AlB2-type niobium diboride, shear strain of +1.2% between the [11-20] and [0001] directions; DFT-PBEsol; density of states within about 0.2 eV of the Fermi level 0.334 states/eV per atom; mean Fermi velocity 8.325 10⁵ m/s; energy relative to the unstrained cell 1.003 meV/atom; shear stress 2.907 GPa
As4Ga5Sb (I-4m2); GFN1-xTB (tight binding) (remark: without LO-TO splitting); highest zone-center phonon frequency 240 cm-1
CaRu2Si2Y (P4mm); DFT-PBEsol; bulk modulus 93 GPa
AlCuPt2 (Cmmm); optPBE-vdW; formation energy -0.7 eV/atom
PS2Se2Tl (C2); B1WC; calculated band gap 1.8 eV
CdMgSe5Zn3 (R3m); PET-MAD-S 1.6 (machine-learned potential); shear modulus (Hill average) 22.76 GPa; Young's modulus (Hill average) 59.91 GPa; elastic constant C11 88.77 GPa; elastic constant C12 37.02 GPa; elastic constant C13 33.40 GPa; elastic constant C33 104.2 GPa
rhombohedral lanthanum orthoferrite, under 7.5 GPa; DFT-r2SCAN; net magnetic moment 0.9 μB/atom; vs observed: LaFeO3 (orthorhombic perovskite, Pnma) at ambient pressure: saturation moment per atom = 0.0088 μB (single crystal, in a saturating field, weak ferromagnetic moment of canted antiferromagnet, bulk)
AuLiSn (P63/mmc); DFT-HSE06; density of states within about 0.2 eV of the Fermi level 0.241 states/eV per atom
Nb8Ni3Ru (C2/m), -1% (001) biaxial strain; DFT-r2SCAN (remark: without LO-TO splitting); highest zone-center phonon frequency 262 cm-1
IrMgRhSc (F-43m); mBEEF; calculated band gap 0.0 eV
SrPt2Cd3 (P6/mmm); BEEF-vdW; density of states within about 0.2 eV of the Fermi level 0.410 states/eV per atom; shear modulus (Hill average) 26.47 GPa; Young's modulus (Hill average) 70.12 GPa; elastic constant C11 85.04 GPa; elastic constant C12 41.31 GPa; elastic constant C13 59.76 GPa
AgBSe2 (I-42d); DFT-r2SCAN; mean electron effective mass 0.22 m_e